Simulation summary

Q: What does r²SCAN give for monoclinic Ge3Si7 [Cm]?
A: The volume is 21 Å³/atom.

Q: What does PET-OMat-S (machine-learned potential) give for rhombohedral Nb2Co3Ir [R-3m]?
A: The volume is 14 Å³/atom.

Task: estimate the MACE-MPA-0 (machine-learned potential) result for LiZrNiIn [P-43m].
Answer: volume 17 Å³/atom

Q: What does PBEsol give for USn [R-3m] (+0.8% uniaxial strain along [0001])?
A: The volume is 23 Å³/atom.